Calculated properties

BAs (F-43m) with C on 6.25% of the B sites (2.3×10²¹ cm⁻³), periodic array of neutral dopants, at the undoped r2SCAN lattice, no spin-orbit coupling
functional: HSE06 on r2SCAN geometries
remark: this method missed its lab check
calculated change in the band gap on doping (between the host-like band edges): -0.134 eV

amorphous In-Ga-Zn oxide (In:Ga:Zn = 1:4:1), O atom (bonded to 1 In and 2 Ga; 2.68 Å from the defect) at an O vacancy (charge 0; the missing O was bonded to 1 In and 2 Ga; nearest metals Ga at 1.8 Å, In at 1.8 Å, Ga at 2.6 Å, Ga at 3.3 Å and Ga at 3.3 Å)
functional: r²SCAN
remark: not checked against measurements; a learned potential made the glass; with the core hole its sign may differ
initial-state O 1s binding-energy shift (relative to its element's mean in the defect-free film): -0.60 eV
initial-state O 1s binding-energy shift (relative to the same atom without the defect): 0.22 eV

GaSb (F-43m), Ga vacancy at the Ga core of the 90° Shockley partial, Burgers vector 1/6⟨112⟩, line along ⟨110⟩, glide plane (111), core structure: glide set, with the double-period reconstruction, one defect per 17.3 Å of line
functional: HSE06 on r2SCAN geometries
remark: the same calculation in r2SCAN missed its lab check in Si; includes the potential of a charged line, which depends on the cell; an electronic state is unsure
binding energy to the dislocation (positive if they attract, Fermi level at mid-gap, charge +1 at the core and -3 in the bulk): 1.13 eV
binding energy to the dislocation (positive if they attract, charge -1): 1.18 eV

Si0.5Ge0.5(100)-(2×1), with one H on each dimer atom, etch step (*Si)Ge(OH)3 + H2O(g) + H2O(g) → *SiH + Ge(OH)4(g) + H2O(g) (H2O breaking the last Ge-Si back bond, with a second H2O as the proton's relay; once the site has reacted with 2 H2O), at the Ge that starts bonded to O at 1.78, O at 1.79, O at 1.80 and Si at 2.39 Å, whose 2.39 Å bond breaks, 1.22 nm² cell
functional: transition-state theory on RPBE//r2SCAN+rVV10
remark: r2SCAN+rVV10 missed its lab check on barriers; a lower path may exist; one random arrangement of the alloy; this method's largest rise lies between other states
log10 of the rate constant of crossing the barrier in s⁻¹ (from the adsorbed state, 25 °C): -18.4
log10 of the rate constant of crossing the barrier in s⁻¹ (from the adsorbed state, 250 °C): -5.3
log10 of the rate constant of crossing the barrier in s⁻¹ (from the adsorbed state, 600 °C): 1.6